DFT results

gas-phase ligand exchange Pt(MeCp)(CH3)3 + SiH2Cl2 → PtH(MeCp)(CH3)2 + SiHCl2CH3 by ωB97X-D3(BJ) => ΔrS(298 K, 1 bar) 11.5 J/(mol K)
gas-phase reaction CrCp2 + H2O → CrCp(OH) + CpH by PBE0-D3(BJ) (remark: not checked against measurements; a ground state's spin is unsure) => ΔS_rxn at 298 K and 1 bar 63 J/(mol K)
gas-phase ligand exchange CoCp2 + Al(CH3)3 → Co(CH3)Cp + Al(CH3)2Cp by ωB97X-D3(BJ) => ΔrS(298 K, 1 bar) 36.6 J/(mol K), ΔZPVE from reactants to products 1.4 kJ/mol
the gas-phase protolysis SiH2Cl2 + HBr → SiH2BrCl + HCl by ωB97X-D3(BJ) => ΔrS(298 K, 1 bar) 5.5 J/(mol K), ΔZPVE from reactants to products 0.6 kJ/mol
the gas-phase oxidative addition Ir(CH2CHCH2)(CO)2 + SiH4 → IrH(CH2CHCH2)(SiH3)(CO)2 by ωB97X-D3(BJ) => ΔrS(298 K, 1 bar) -142.8 J/(mol K), ΔZPVE from reactants to products 10.3 kJ/mol
gas-phase reaction HfCl(OMe)3 → Hf(OMe)3 + Cl by PBE0-D3(BJ) (remark: not checked against measurements) => ΔS_rxn at 298 K and 1 bar 151 J/(mol K)
the gas-phase silylation MoH2Cp2 + Si2Cl6 → MoH(SiCl3)Cp2 + SiHCl3 by ωB97X-D3(BJ) => ΔrS(298 K, 1 bar) -5.2 J/(mol K), ΔZPVE from reactants to products 4.2 kJ/mol
the gas-phase oxidative addition MoCl4 + Cl2 → MoCl6 by ωB97X-D3(BJ) => ΔrS(298 K, 1 bar) -180.0 J/(mol K), ΔZPVE from reactants to products 4.2 kJ/mol
the gas-phase protolysis Rh(CH2CHCH2)(CO)2 + PH3 → Rh(PH2)(CO)2 + CH3CHCH2 by ωB97X-D3(BJ) => ΔrS(298 K, 1 bar) 42.9 J/(mol K), ΔZPVE from reactants to products 5.0 kJ/mol
ligand redistribution MoF5(g) + TiCl4(g) → MoClF4(g) + TiCl3F(g) by ωB97X-D3(BJ) => ΔrS(298 K, 1 bar) 5.4 J/(mol K), ΔZPVE from reactants to products 1.3 kJ/mol
the gas-phase protolysis HfCl2I2 + HI → HfClI3 + HCl by ωB97X-D3(BJ) => ΔrS(298 K, 1 bar) -9.7 J/(mol K), ΔZPVE from reactants to products 2.2 kJ/mol
gas-phase insertion Pt(CH3)3Cp + SiF2 → Pt(SiF2CH3)(CH3)2Cp by ωB97X-D3(BJ) => ΔrS(298 K, 1 bar) -185.2 J/(mol K), ΔZPVE from reactants to products 8.2 kJ/mol
gas-phase reaction WF6 + Si(OH)(OSiH3)3 → W(OH)F5 + SiF(OSiH3)3, second reactant: a molecular model of a lone silanol; surface modeled: silica by ωB97X-D3(BJ) => ΔrS(298 K, 1 bar) 19.2 J/(mol K), ΔZPVE from reactants to products -2.2 kJ/mol
silyl-transfer reaction NbBr5 + SiHCl3 → Nb(SiCl3)Br4 + HBr in the gas phase by ωB97X-D3(BJ) (remark: an atom bridges the metal and another atom in the product) => ΔrS(298 K, 1 bar) -18.9 J/(mol K), ΔZPVE from reactants to products -6.5 kJ/mol
ligand redistribution W(CH3)6(g) + BH3(g) → WH(CH3)5(g) + BH2CH3(g) by ωB97X-D3(BJ) => ΔrS(298 K, 1 bar) 39.2 J/(mol K), ΔZPVE from reactants to products 1.4 kJ/mol
protonolysis reaction GeCl2F2(g) + HF(g) → GeClF3(g) + HCl(g) by ωB97X-D3(BJ) => ΔrS(298 K, 1 bar) -1.4 J/(mol K), ΔZPVE from reactants to products -3.9 kJ/mol
protonolysis reaction SiH(CH3)3(g) + CH3CH2OH(g) → SiH(CH3)2(OCH2CH3)(g) + CH4(g) by ωB97X-D3(BJ) => ΔrS(298 K, 1 bar) -14.2 J/(mol K), ΔZPVE from reactants to products -2.6 kJ/mol
protonolysis reaction Al(CH3)(OH)Cl(g) + H2O(g) → Al(OH)2Cl(g) + CH4(g) by ωB97X-D3(BJ) => ΔrS(298 K, 1 bar) -18.8 J/(mol K), ΔZPVE from reactants to products 3.8 kJ/mol
the gas-phase protolysis Sc(Me-amd)Cp2 + HCl → Sc(Me-amd)CpCl + CpH, Me-amd: N,N'-dimethylacetamidinate by ωB97X-D3(BJ) => ΔrS(298 K, 1 bar) 42.6 J/(mol K), ΔZPVE from reactants to products 8.2 kJ/mol
protonolysis reaction GeH4(g) + CH3SH(g) → GeH3SCH3(g) + H2(g) by ωB97X-D3(BJ) => ΔrS(298 K, 1 bar) -17.3 J/(mol K), ΔZPVE from reactants to products -9.2 kJ/mol
gas-phase addition of Si2H6 to copper mono(acetylacetonate) producing Cu(SiH3)2(acac), acac: acetylacetonate by ωB97X-D3(BJ) (remark: the bond is only partly broken in the product) => ΔrS(298 K, 1 bar) -155.6 J/(mol K), ΔZPVE from reactants to products 6.4 kJ/mol